Computed values

Calculations on a Si vacancy with added H near the interface of pseudomorphic Si0.75Ge0.25 on Si(001) (3.4 Å into the Si0.75Ge0.25 from interface 1) with hybrid DFT (HSE06) (remark: one site in one model; this method missed its lab check) yield an isotropic Si-29 hyperfine coupling of the atom with the most spin (charge state -2) of -465.3 MHz. Calculations on nitrogen diffusing through bulk iridium with RPBE+D4 (remark: the same calculation in r2SCAN missed its lab check) yield an energy of the substitutional N above the most stable state of N there of 1.16 eV and an energy of the interstitial N above the most stable state of N there of 0.00 eV. Calculations on substitutional Ti on the W site (Ti(W)) in 2H-WSe₂ (net spin 0 μB at charge 0 and 1 μB at charge -1) with DFT (r2SCAN) (remark: the spin is unsure; such energies were too low in their lab check) yield a vertical emission energy if radiative (electron capture at charge 0) of 0.95 eV, a vertical photoionization energy (electron release from charge -1) of 0.97 eV, a vertical emission energy if radiative (hole capture at charge -1) of 0.11 eV and a vertical photoionization energy (hole release from charge 0) of 0.12 eV. With PBEsol on r²SCAN+rVV10 geometries, we obtain for a substrate-free film of 6 cation layers cut parallel to (0001) from a wurtzite-type AlN crystal (P63mc) (2×2 cell, with 2 × (F⁻ added on the positive face and H⁺ added on the negative face) per 33 Å² cell) (remark: not checked against measurements; includes the effect of the field from its faces' net charge; the bare film is only metastable) an energy change from the bare film (per pair of charges put on the faces, taking up HF, negative if favorable) of -5.794 eV. With r²SCAN with HSE06 band edges, we obtain for substitutional Re on the Y site (Re(Y)) in rhombohedral YOF (remark: spin-orbit coupling matters here, and is left out; less sure for a partly filled d or f shell; the host's gap may be too narrow) a transition level above valence band (+3/+2) of 1.76 eV, a transition level below conduction band (+3/+2) of 4.88 eV, a transition level above valence band (+2/+1) of 3.67 eV, a transition level below conduction band (+2/+1) of 2.97 eV, a transition level above valence band (+1/-1) of 4.01 eV and a transition level below conduction band (+1/-1) of 2.63 eV. Calculations on an In atom (with a share of the trapped electrons; neighbours O at 2.22, 2.25, 2.29 and 2.44 Å; nearest metal Ga at 2.60 Å; 2.46 Å from the defect) at an O vacancy holding one H (charge -1; as H on metal; the missing O was bonded to 4 In; nearest metals In at 2.2 Å, In at 2.3 Å, In at 2.5 Å, In at 2.6 Å and Ga at 3.5 Å) in amorphous 3:1:1 indium-gallium-zinc oxide with DFT (r2SCAN) (remark: a learned potential made the glass; it may ionize in a larger cell; metals trap two of the electrons, and in HSE06 such forms are almost never as stable as charge +1) yield a gain of s electrons in the atom's sphere (relative to the same atom without the defect) of 0.20. Calculations on a surface Ru atom (bonded to 9 Ru, and to Cl of the adsorbate; level with the adsorbate-free surface's top heavy atom; one of 5 alike) beside the adsorbed product of the step SiCl4 → SiCl3* + Cl* on pristine Ru(0001) (coverage 0.99 per nm²) with RPBE ΔSCF on r²SCAN+rVV10 geometries (remark: its lab check passed, but had no case like this; the product may have lower forms) yield a core-level Ru 3d5/2 binding energy (from the Fermi level, calibrated to one measured line) of 279.74 eV and a core-level Ru 3d5/2 binding-energy shift (relative to the substrate's own line) of -0.25 eV. Calculations on the etch step *Ga + *NH2 + HF(g) → *Ga-F + NH3(g) (HF turning NH2 into NH3; once the site has reacted with 1 HF) on GaN(10-10), with one F on each top Ga and one H on each top N (0.99 nm² cell) with HSE06-D3(BJ)//r²SCAN+rVV10 (remark: the saddle covers only a later part of the step) yield a calculated gap of the thin slab with its surface states (at the transition state) of 3.78 eV. With harmonic transition-state theory on rev-vdW-DF2, we obtain for the reaction CH₃CH₂OH* → CH₃CH₂O* + H* on Mo(110) with 1.1 toluene per nm² preadsorbed (1.75 nm² cell) (remark: this method missed its lab check on clean surfaces' barriers) a log10 of the forward rate constant in s⁻¹ (200 °C) of 12.3, a log10 of the forward rate constant in s⁻¹ (300 °C) of 12.4, a log10 of the forward rate constant in s⁻¹ (400 °C) of 12.5 and a log10 of the backward rate constant in s⁻¹ (300 °C, per site at unit coverages) of -2.3. With DD-RSH-CAM + a hydrogenic model with r²SCAN's band mass, we obtain for substitutional Pb on the In site (Pb(In)) in ordered In₀.₇₅Al₀.₂₅As in P4̄3m (an ordered alloy) (remark: spin-orbit coupling matters here, and is left out; this method missed its lab check) a transition level above valence band (+1/0) of 1.15 eV and a transition level below conduction band (+1/0) of 0.00 eV. Calculations on P_Si + H near the 4H-SiC/SiO₂ interface (polar faces) (0.8 Å into the 4H-SiC from interface 1, the Si face, (0001), of 4H-SiC against SiO2) with TASK (remark: one site in one model; its depth differs with its charge; the same calculation in HSE06 missed its lab check) yield a transition level above valence band of 4H-SiC (+1/0) of 2.52 eV. Calculations on Y segregant at the Σ11 (113)[11̄0] STGB in fcc Cu (substituting on the most open Cu site, one solute atom per 0.85 nm²) with DFT (r2SCAN) (remark: this method missed its lab check) yield a segregation energy from a substitutional site in bulk Cu (negative if bound) of -0.63 eV. Calculations on the etch step (*Si)2(*SiI)SiI + Cl(g) → (*Si)2SiICl + *SiI• (Cl• breaking the Si-Si dimer bond) on Si(100)-(2×1), with one I on each dimer atom (1.18 nm² cell) with HSE06-D3(BJ)//r²SCAN+rVV10 (remark: not checked against measurements; includes the strain of a crowded layer; without the halogen atom's spin-orbit coupling) yield an adsorption energy before reaction (negative if bound) of -0.83 eV. With r²SCAN + harmonic transition-state theory, we obtain for an O vacancy near the interface of monoclinic HfO2(001) on amorphous SiO2 (5.9 Å into the monoclinic HfO2 from interface 2, total charge +1, reaction: H in the O vacancy → the vacancy + H on a nearby anion) (remark: one path at one site in one model; only H's modes are counted, with one too many at the saddle; no tunnelling; not checked against measurements) a kinetic isotope effect on the forward rate, hydrogen over deuterium (at 125 °C) of 0.4 and a kinetic isotope effect on the forward rate, hydrogen over deuterium (at 400 °C) of 0.6. With DFT (PBEsol), we obtain for anatase TiO2 with 1 Bi for Ti and 1 Ta for Ti in 16 formula units (lowest arrangement found, stress-free, space group P1, the ideal anatase cell's axes a ≤ b) (remark: not checked against measurements) a lattice constant a of 3.779 Å, a lattice constant b of 3.809 Å, a lattice constant c of 9.915 Å, a volume per formula unit of 35.69 Å³ and a largest deviation of a cell angle from 90° of 0.2 degrees. Calculations on CoAl in Pm3̄m (in shear on (110) along [1-11], other stresses relaxed) with DFT (r2SCAN) (remark: run without spin, though a magnetic state lies lower at the highest stress) yield a lowest phonon frequency (over a small supercell's wavevectors without the translations, negative if imaginary, at 21% shear strain) of 2.83 THz.